DFT results

According to SCAN, Nb2CSi (space group Pmmn) has a density of states within about 0.2 eV of the Fermi level of 0.557 states/eV per atom.